Task: estimate the TPSS result for neutral interstitial hydrogen in Ba2SeH2 (space group #164) (pure-element reservoirs, 30-atom supercell) (remark: doubtful: it includes the strain energy of another functional's geometry).
Answer: defect formation energy 1.74 eV

Q: What does DFT (PBEsol) give for a neutral selenium vacancy (site 1 of 6) in ordered Cd0.625Hg0.375Se0.75Te0.25 (space group #1) (pure-element reservoirs, 32-atom supercell)?
A: The defect formation energy is 1.81 eV.